Calculated properties

r2SCAN-D4//ωB97X-D3(BJ) predicts that the gas-phase ion-pair formation e⁻ + TiCl(NH2) → TiCl⁺ + NH2⁻ + e⁻ (remark: not checked against measurements) has a thermochemical threshold at 0 K of 10.58 eV.
PBE0-D3(BJ)//ωB97X-D3(BJ) predicts that the gas-phase dissociative ionization e⁻ + LaEtCl2 → LaCl2⁺ + C2H5 + 2 e⁻ (remark: not checked against measurements) has a thermochemical threshold at 0 K of 8.57 eV.
PBE0-D3(BJ)//ωB97X-D3(BJ) predicts that the RuH2⁻ + CO channel of dissociative attachment to RuH2(CO) in the gas phase (remark: not checked against measurements) has a thermochemical threshold at 0 K of 1.67 eV.
CCSD(T)//ωB97X-D3(BJ) gives the gas-phase ion-pair formation e⁻ + CF3CHFCHF2 → CHF2CHF⁻ (as loosely held pieces) + CF3⁺ + e⁻ (parent molecule: 1,1,1,2,3,3-hexafluoropropane) (remark: not checked against measurements) a thermochemical threshold at 0 K of 11.20 eV.
ωB97M-V//ωB97X-D3(BJ) gives the gas-phase dissociative ionization e⁻ + AsH2(NMe2) → AsH2⁺ + NMe2 + 2 e⁻ (remark: not checked against measurements) a thermochemical threshold at 0 K of 11.56 eV.
CCSD(T)//ωB97X-D3(BJ) predicts that the BH(AsH3) + H⁻ channel of DEA to gaseous BH2(AsH3) (remark: not checked against measurements; a ground state's spin is unsure; a species has a lower, rearranged form; the neutral has a lower form) has a thermochemical threshold at 0 K of 3.53 eV.
CCSD(T)//ωB97X-D3(BJ) predicts that the CF2CFCF + F⁻ channel of DEA to gaseous CF2CFCF2 (parent molecule: pentafluoroallyl radical) (remark: not checked against measurements) has a thermochemical threshold at 0 K of 0.93 eV.
B2GP-PLYP-D3(BJ)//ωB97X-D3(BJ) gives ion-pair production in the gas phase (e + CHF2CN → CHF2⁺ + CN⁻ + e) (parent molecule: difluoroacetonitrile) (remark: not checked against measurements) a thermochemical threshold at 0 K of 9.62 eV.
ωB97M-V//ωB97X-D3(BJ) predicts that the gas-phase dissociative electron attachment e⁻ + TiCl2(OtBu) → TiCl(OtBu) + Cl⁻ (remark: not checked against measurements) has a thermochemical threshold at 0 K of 1.13 eV.
ωB97M-V//ωB97X-D3(BJ) predicts that the gas-phase dissociative ionization e⁻ + IrMeF → IrMe⁺ + F + 2 e⁻ (remark: not checked against measurements; a ground state's spin is unsure) has a thermochemical threshold at 0 K of 12.37 eV.
B2GP-PLYP-D3(BJ)//ωB97X-D3(BJ) gives the reaction S(O)H(g) + e⁻ → SH⁺(g) + O(g) + 2e⁻ (remark: not checked against measurements) a thermochemical threshold at 0 K of 14.38 eV.
B2GP-PLYP-D3(BJ)//ωB97X-D3(BJ) predicts that the gas-phase dissociative electron attachment e⁻ + Ti(NMe2)(OH)3 → Ti(OH)3 + NMe2⁻ (remark: not checked against measurements) has a thermochemical threshold at 0 K of 2.68 eV.